Simulation summary

Formula & Symmetry & Case & Theory & Remark & Result \\
\hline
GaN(10-10), with one OH on each top Ga and one H on each top N, after adsorbing 4.1 HF per nm² & - & removal of one surface atom as GaF3(g), 0.99 nm² cell & rev-vdW-DF2//r²SCAN+rVV10 & not checked against measurements; a rebuilt layer, which a real surface needn't reach; an upper bound & removal energy at the easiest site found, with any ligands taken from the surface 5.65 eV \\
amorphous In₂O₃ & - & O atom (bonded to 3 In; 3.88 Å from the defect) at an O vacancy holding two H (charge +2; as one H on metal and a hydroxyl; the missing O was bonded to 4 In; nearest metals In at 2.0 Å, In at 2.3 Å, In at 2.4 Å, In at 2.9 Å and In at 4.0 Å) & LAK on r²SCAN geometries & such values missed their lab check; a learned potential made the glass & NQCC C_Q for ¹⁷O 5.04 MHz \\
C diffusion along the coincidence interface of Cu(111) with W(110) & - & matched at 10:8 surface cells, rotated by 5.3°, W strained by -0.3% and -2.3% & PBEsol & the same calculation in r2SCAN missed its lab check; an idealized interface & relative energy of substitutional C, referenced to the most stable C state there 0.87 eV; E(C_i) − E(most stable C state there) 0.00 eV \\
monoclinic HfO₂(-111) with a hydroxylated surface of 2.3 μ1-OH and 2.3 bridging OH per nm², in which 3.1 OH per nm² were replaced by Cl & - & recoil ejection of HfCl from the surface, HfCl with its bridging ligands kicked collectively along the outward normal, 6 Hf–O + 1 Hf–Cl + 1 Cl–Hf bonds to the surface, Hf depth 2.51 Å below the top atom, cell area 1.31 nm², 0 K & r²SCAN+rVV10 on r²SCAN geometries & not checked against measurements & rigid separation energy of neutral HfCl from the surface (no atoms relaxed) 22.26 eV \\
dissociation of adsorbed Si₂H₆ into 2 SiH₃* on Ni/Si-terminated NiSi(111) precovered with 8.6 CO nm⁻² & - & slab cell with a surface area of 1.16 nm² & harmonic transition-state theory on rev-vdW-DF2 & this method missed its lab check on clean surfaces' barriers; the surface itself rearranges; the layer rearranges into a higher form than its reference, and a lower one may exist; the saddle has no imaginary mode on a rigid slab; DFT didn't follow the whole path & common logarithm of the rate constant of the back reaction in s⁻¹ per site, at 300 °C and unit coverages -10.6 \\
molybdenum & No. 229 & vacancy-mediated Bi diffusion, occupying the Mo lattice site, associated with a missing Mo atom & r²SCAN & this method missed its lab check on differences between solutes & diffusion activation energy at the equilibrium vacancy concentration 4.03 eV; diffusion activation energy at constant vacancy concentration 0.92 eV \\
gallium dangling bond back-bonded to three N atoms with an S atom added, near the interface of SiO₂ on the polar faces of GaN & - & interface 1 (SiO₂ on Ga-polar GaN(0001)), 0.7 Å into the GaN & HSE06 & one site in one model; one charge is only metastable; a lower structure may be missing; the passivant also bonds to other atoms; the passivant doesn't stay bonded at the defect; the defect moves or rebonds away from this site; includes a wider rearrangement of the stack; its rebonding leaves an atom further out short of a bond; its depth differs with its charge; this method missed its lab check & Et − Ev (+4/+3), GaN -2.35 eV \\
unmodified RuO₂ (110) surface & - & ordered monolayer of the thiol C12H26S (R-SH → RS* + H*, R = dodecyl, H* on a surface anion), grafting density 5.1 molecules/nm², 2 per simulation cell & r²SCAN+rVV10 on rev-vdW-DF2 geometries & not checked against measurements; r2SCAN+rVV10's magnetism here may be an artefact; a packing that reacted further is lower, so the layer may not last; without spin, though the layer may be magnetic & per-molecule reaction energy ΔEr (from the uncoated surface and gaseous reactant, ΔEr < 0 favorable) -2.86 eV \\
rutile GeO2 & P42/mnm & Cd on Ge's site, charge -1, spin 1/2, about D2h symmetry & DD-PBE0 on HSE06 geometries & - & integrated spin density summed over all Cd sites 0.19 electrons; integrated spin density summed over all Ge sites -0.01 electrons; integrated spin density summed over all O sites 0.82 electrons \\
4H-silicon carbide & No. 186 & defect pair of Si-site Be and Si-site vanadium, 4H polytype, charge 0, spin 1/2, on the hexagonal site of Si and the quasi-cubic site of Si, about C1 symmetry, nucleus: C with 3 Si at 1.86 Å, with the most spin & r²SCAN on HSE06 geometries & in a test radical the isotropic part was over 25% off the all-electron value & isotropic HFCC for ¹³C 102 MHz; ¹³C anisotropic hyperfine parameter b (A∥ = a + 2b) 49.9 MHz \\
non-crystalline In–Ga–Zn oxide with [In]:[Ga]:[Zn] = 3:1:1 & - & O atom (bonded to 3 In and 1 Zn; 3.40 Å from the defect) at an O vacancy holding one H (charge -1; as H on metal; the missing O was bonded to 3 In and 1 Ga; nearest metals Ga at 1.6 Å, In at 1.8 Å, In at 2.3 Å, In at 2.7 Å and In at 3.4 Å) & r²SCAN & not checked against measurements; a learned potential made the glass; metals trap two of the electrons, and in HSE06 such forms are almost never as stable as charge +1; without the cell's charged background, about 0.2 eV higher per unit of positive charge; with the core hole its sign may differ & initial-state O 1s core-level binding energy shift relative to the O average in the defect-free film 0.22 eV; ΔEB(O 1s, initial state) with respect to the same site in the defect-free cell -0.02 eV \\
Si0.5Ge0.5(100)-(2×1), with one Cl on each dimer atom & - & etch step (*Ge)2SiCl2 + Cl(g) → (*Ge)SiCl3 + *Ge• (Cl• breaking the Si-Ge back bond, from the Si side; once the site has reacted with 1 Cl2), at a site where one Si atom starts bonded to Cl at 2.03, Cl at 2.09, Ge at 2.37, Ge at 2.43 Å, 1.22 nm² cell & r²SCAN+rVV10 & not checked against measurements; includes the strain of a crowded layer; one random arrangement of the alloy; the path was followed in a higher electronic state; without the halogen atom's spin-orbit coupling & energy of reaction, separated reactants to product -2.75 eV \\
transfer of H from adsorbed Ir(Me-amd)(CO)₂ to the surface, giving Ir(CH₃NC(CH₃)NCH₂)(CO)₂* and H*, on Ir(111) carrying 23.0 B per nm² & - & 1.61 nm² cell, Me-amd: N,N'-dimethylacetamidinate & r²SCAN+rVV10//rev-vdW-DF2 & the same calculation in rev-vdW-DF2 missed its lab check on clean surfaces' barriers; the surface itself rearranges; the layer rearranges into a lower form than its reference; the search may have missed a lower arrangement of the layer & energy of the activated complex relative to the reactant in the gas phase -1.99 eV \\
substitutional Ga on the Si site near the interface of Si₃N₄ on the polar faces of GaN & - & 2.8 Å into the amorphous Si3N4 from interface 2, the N face, (000-1), of GaN against Si3N4, at a site bonded to 4 N, Fermi level at the VBM of GaN, against α-Ga and Si & r²SCAN & one site in one model; not checked against measurements & E_f (q = -1) 3.62 eV \\
bilayer of α-In2Se3-type Al2Se3 (fourfold side down) midway between AbBcA BaAcB and AbBcA CbBaC stacking & - & registry given bottom first, anions in caps & optB86b-vdW & not checked against measurements; rough, as the gap is nearly or fully closed & potential step (top vacuum minus bottom vacuum) -3320.7 mV \\
non-crystalline In–Ga–Zn oxide with [In]:[Ga]:[Zn] = 1:2:1 & - & O atom (bonded to 1 In and 2 Ga; 3.78 Å from the defect) at an O vacancy with two H 2.2 and 4.7 Å away (charge +2; as one H on metal and a hydroxyl; the missing O was bonded to 2 In, 1 Ga and 1 Zn; the metals nearest to the vacant site are Zn at 2.0 Å, Ga at 2.1 Å, In at 2.5 Å, In at 2.9 Å and Ga at 3.2 Å) & LAK on r²SCAN geometries & such values missed their lab check; a learned potential made the glass & NQCC C_Q for ¹⁷O 5.21 MHz \\
MgZnO2 & Pmc21 & Au on Zn's site, an ordered alloy & DD-RSH-CAM & spin-orbit coupling matters here, and is left out; less sure for a partly filled d or f shell; the host's gap may be too wide; this method missed its lab check & double donor level (2+/+) above Ev 1.87 eV; double donor level (2+/+) below Ec 3.86 eV; donor level (+/0) above Ev 2.55 eV; donor ionization energy (+/0) 3.18 eV; acceptor ionization energy (0/−) 3.40 eV; acceptor level (0/−) below Ec 2.33 eV \\
CH₃CH₂OH* → CH₃CH₂O* + H* on Pt(111) & - & - & optB88-vdW//rev-vdW-DF2 & not checked against measurements & energy change of the surface reaction, each species adsorbed on its own 0.54 eV \\
interfacial Si vacancy (V_Si) at SiO₂/Si(001), model 3 & - & 4.9 Å into the Si from interface 1, Si coordination 4 & HSE06 & one site in one model & integrated spin density in charge state +2 0.00 Bohr magnetons; shortest Si-Si distance across the vacancy in charge state +2 2.95 Å \\
2H-WSe2 & P63/mmc & vacancy of Se next to interstitial H, 2H polytype, at the measured lattice, charge 0, Cs symmetry, local vibrational mode: the highest of 3 & RPBE & - & ν_harm 1178 cm⁻¹ \\
Ta at the metal/ceramic-type coincidence boundary joining Ir(111) to the Si-terminated (111) face of 3C-SiC & - & one solute per 0.77 nm² of interface, lattice-matched at 4:3 surface cells with a 30° twist, mismatch strain of 1.9% and 1.9% taken up by SiC & RPBE & the same calculation in r2SCAN missed its lab check; an idealized interface, with no sites tried inside the SiC; the conductor would break within itself first; includes a transfer of charge that parted faces wouldn't have & change in ideal work of separation per segregant atom, Rice-Wang thermodynamic model, segregant on the SiC fracture surface (negative if embrittling) 3.62 eV \\
single Rh atom adsorbed on monolayer 1T-PtS₂ & - & - & transition-state theory on r²SCAN+rVV10 & this method missed its lab check on barriers; the search for paths was incomplete; a saddle lies slightly off the traced path & Γ_hop per path in the easiest direction at 25 °C 9.4e+06 s⁻¹; Γ_hop per path in the easiest direction at 100 °C 1.3e+08 s⁻¹; Γ_hop per path in the easiest direction at 250 °C 2.7e+09 s⁻¹; Γ_hop per path in the easiest direction at 400 °C 1.5e+10 s⁻¹ \\
gallium(III) oxide & No. 167 & corundum-type, under pure shear stress along [2-1-10] on (0001) & RPBE & the same calculation in r2SCAN missed its lab check & theoretical strength in shear τth (first local maximum of the Cauchy stress) 6.05 GPa \\
near-interfacial V_In defect containing 2 added H atoms, a-HfO₂ on a-In₂O₃ & - & at a depth of 0.8 Å in amorphous In₂O₃ from interface 1 & r²SCAN & one site in one model; not checked against measurements & passivation reaction energy referenced to H₂ molecules, with the Fermi level at mid-gap of amorphous In₂O₃ (negative = exothermic) -4.69 eV \\